Computed values

monoclinic Mg4RhBi (C2/c) by r²SCAN -> optical reflectivity R at 450 nm 53 %, optical reflectivity R at 550 nm 48 %, optical reflectivity R at 633 nm 51 %, optical reflectivity R at 650 nm 51 %
tetragonal Ag2MnAlTe4 (I-4) by HSE -> calculated single-spin-channel band gap 2.59 eV
orthorhombic La2RhIn (Pnma) by r²SCAN -> EFG Vzz (La) -9.73 ×10²¹ V/m², (Vxx − Vyy)/Vzz at the La site 0.80, magnitude of e²qQ/h at the La site 48.5 MHz, highest ν_NQR(La) 9.67 MHz, EFG Vzz (Rh) -14.9 ×10²¹ V/m², (Vxx − Vyy)/Vzz at the Rh site 0.25
NiPtO4 (I41md) by r²SCAN+U -> distance between the nearest nickel and oxygen atoms 1.91 Å, distance between the nearest platinum and oxygen atoms 1.93 Å